Computed values

Calculations on HfF4 adsorbed on bare Co(0001) (coverage 1.19 per nm², intact) with vdW-DF2 yield a shortest Hf-Co bond length between adsorbate and surface of 3.08 Å.